cubic Sc6Ni7Al16 in Fm-3m was studied in r2SCAN, where its √⟨u²⟩ per Cartesian component for Sc at 0 K equals 0.046 Å, its √⟨u²⟩ per Cartesian component for Ni at 0 K equals 0.044 Å and its √⟨u²⟩ per Cartesian component for Al at 0 K equals 0.049 Å.
Ag2(NH3)4SO4 in P-421c was studied in r2SCAN+rVV10, where its √⟨u²⟩ per Cartesian component for Ag at 0 K equals 0.053 Å, its √⟨u²⟩ per Cartesian component for O at 0 K equals 0.075 Å, its √⟨u²⟩ per Cartesian component for N at 0 K equals 0.074 Å, its √⟨u²⟩ per Cartesian component for H at 0 K equals 0.141 Å and its √⟨u²⟩ per Cartesian component for S at 0 K equals 0.051 Å.
Within r2SCAN, cubic Mg2FeH6 in Fm-3m is found to have a √⟨u²⟩ per Cartesian component for Mg at 0 K of 0.058 Å, a √⟨u²⟩ per Cartesian component for Fe at 0 K of 0.038 Å and a √⟨u²⟩ per Cartesian component for H at 0 K of 0.142 Å.
CaI2 in P-3m1 was studied in r2SCAN+rVV10, where its √⟨u²⟩ per Cartesian component for Ca at 0 K equals 0.058 Å and its √⟨u²⟩ per Cartesian component for I at 0 K equals 0.048 Å.